When Cr$_4$Fe$_2$PtNi$_3$ (P4mm) is calculated with DFT (r2SCAN) (remark: doubtful: it relaxed to a cell whose proportions differ from the given one's by over 8%), the mean density of states in a window of roughly ±0.2 eV centred on E$_F$ is 0.896 states/eV per atom, the degree of spin polarisation around E$_F$ is 40.11 % and the maximum spin magnetic moment on a single atom is 2.633 Bohr magnetons.

We ran DFT (PBEsol) on FePt3B4 (Pmm2) and found that its mean density of states in a window of roughly ±0.2 eV centred on E$_F$ is 0.348 states/eV per atom, its degree of spin polarisation around E$_F$ is -14.28 %, its maximum spin magnetic moment on a single atom is 0.868 Bohr magnetons, its E$_{MCA}$ (positive: easy axis, negative: easy plane) is -0.125 meV/atom, its magneto-crystalline anisotropy energy (MAE) per volume (positive values favour an easy axis) is -2.022 MJ/m³ and its orbital part of the moment on the most strongly magnetic element is -0.023 Bohr magnetons.

When Sr$_2$CuO$_2$Cl$_2$ (I4/mmm) (+1% strain applied along the [110] axis) is calculated with SCAN+rVV10, the mean density of states in a window of roughly ±0.2 eV centred on E$_F$ is 0.122 states/eV per atom.

We ran DFT (PBEsol) on TaNbN (Cm) ((001) in-plane biaxial strain of +1.5%, no out-of-plane cell relaxation) and found that its mean density of states in a window of roughly ±0.2 eV centred on E$_F$ is 0.376 states/eV per atom and its direction-averaged in-plane stress σ$_{ip}$ (positive for tension) is 9.092 GPa.

We ran DFT (r2SCAN) on CrCo$_4$Ga$_3$ (Pmmm) (remark: doubtful) and found that its mean density of states in a window of roughly ±0.2 eV centred on E$_F$ is 0.525 states/eV per atom, its degree of spin polarisation around E$_F$ is 63.85 % and its maximum spin magnetic moment on a single atom is 2.468 Bohr magnetons.

We ran DFT (PBEsol) on Ti$_2$AlC MAX phase (+3% (10$\bar{1}$0) biaxial strain) and found that its mean density of states in a window of roughly ±0.2 eV centred on E$_F$ is 0.350 states/eV per atom, its E$_{strain}$ is 24.40 meV/atom and its direction-averaged in-plane stress σ$_{ip}$ (positive for tension) is 8.991 GPa.

We ran SCAN+rVV10 on Ba$_2$CuO$_3$ (Immm) (+1.2% strain applied along the [010] axis) and found that its mean density of states in a window of roughly ±0.2 eV centred on E$_F$ is 0.115 states/eV per atom.

When MnIr2Al3 (P4/mmm) (-2.4% biaxial strain in the (110) plane) is calculated with optB86b-vdW, the mean density of states in a window of roughly ±0.2 eV centred on E$_F$ is 0.441 states/eV per atom, the degree of spin polarisation around E$_F$ is -69.81 % and the maximum spin magnetic moment on a single atom is 1.443 Bohr magnetons.

When Rh4InAl3 (P4/mmm) (-1% biaxial strain in the (001) plane) is calculated with AM05, the mean density of states in a window of roughly ±0.2 eV centred on E$_F$ is 0.316 states/eV per atom.

We ran SCAN on Ti$_2$NbMn$_3$ (P4/mmm) (remark: doubtful: the k-mesh, or the interpolation on it, may be too coarse) and found that its mean density of states in a window of roughly ±0.2 eV centred on E$_F$ is 0.934 states/eV per atom.

When RhAl$_7$ (P$\bar{6}$m2) (under an applied pressure of 10 GPa) is calculated with WC, the mean density of states in a window of roughly ±0.2 eV centred on E$_F$ is 0.339 states/eV per atom.

We ran optB88-vdW on Sn$_2$SiGe$_2$ (R3m) and found that its mean density of states in a window of roughly ±0.2 eV centred on E$_F$ is 0.084 states/eV per atom.

We ran N12-SX on Mg$_3$TiRh$_4$ (P4/mmm) (+3.6% strain applied along the [001] axis) and found that its mean density of states in a window of roughly ±0.2 eV centred on E$_F$ is 0.265 states/eV per atom.

When SrRuSn$_3$ (I4mm) (constrained to the SrNiSn$_3$ lattice) is calculated with optB88-vdW, the mean density of states in a window of roughly ±0.2 eV centred on E$_F$ is 0.679 states/eV per atom.

When Zr$_2$MnIr$_2$RhAl$_2$ (P$\bar{4}$m2) is calculated with r2SCAN-L, the mean density of states in a window of roughly ±0.2 eV centred on E$_F$ is 0.273 states/eV per atom.

We ran DFT (r2SCAN) on Ba2Pd6GaAs (R-3m) (-1.5% uniaxial strain along [0001]) (remark: doubtful: the average over energy may be far from the value at the Fermi level itself, and can even change the other way) and found that its mean density of states in a window of roughly ±0.2 eV centred on E$_F$ is 0.279 states/eV per atom.

When Fe$_3$GeO$_4$ (I$\bar{4}$2m) is calculated with DFT-LDA (remark: not the ground state), the mean density of states in a window of roughly ±0.2 eV centred on E$_F$ is 0.650 states/eV per atom, the degree of spin polarisation around E$_F$ is -99.99 % and the maximum spin magnetic moment on a single atom is 3.689 Bohr magnetons.

We ran rVV10 on AsSb2Se4 (R-3m) and found that its mean density of states in a window of roughly ±0.2 eV centred on E$_F$ is 0.464 states/eV per atom.

When MnCo$_2$Zn$_3$ (Cmmm) (+1% (001) biaxial strain) is calculated with DFT (PBEsol), the mean density of states in a window of roughly ±0.2 eV centred on E$_F$ is 0.886 states/eV per atom, the degree of spin polarisation around E$_F$ is -58.20 %, the maximum spin magnetic moment on a single atom is 2.929 Bohr magnetons, the E$_{strain}$ is 1.159 meV/atom and the direction-averaged in-plane stress σ$_{ip}$ (positive for tension) is 1.427 GPa.

We ran DFT (PBEsol) on Ga2GeO (I-42d) (remark: doubtful: the average over energy may be far from the value at the Fermi level itself, and can even change the other way) and found that its mean density of states in a window of roughly ±0.2 eV centred on E$_F$ is 0.083 states/eV per atom.

We ran DFT (PBEsol) on HfTiCSi (Pm) (+1% (100) biaxial strain) and found that its mean density of states in a window of roughly ±0.2 eV centred on E$_F$ is 0.401 states/eV per atom, its E$_{strain}$ is 2.733 meV/atom and its direction-averaged in-plane stress σ$_{ip}$ (positive for tension) is 3.183 GPa.

We ran r2SCAN+SOC on Hf$_5$In$_4$Al (P4/mmm) and found that its mean density of states in a window of roughly ±0.2 eV centred on E$_F$ is 0.614 states/eV per atom.

When Hf$_2$Ru$_3$N$_5$ (I4/mmm) is calculated with SCAN, the mean density of states in a window of roughly ±0.2 eV centred on E$_F$ is 0.346 states/eV per atom, the degree of spin polarisation around E$_F$ is -48.55 % and the maximum spin magnetic moment on a single atom is 1.074 Bohr magnetons.

We ran MS0 on Sn$_3$NbN (Pm$\bar{3}$m) and found that its mean density of states in a window of roughly ±0.2 eV centred on E$_F$ is 0.562 states/eV per atom.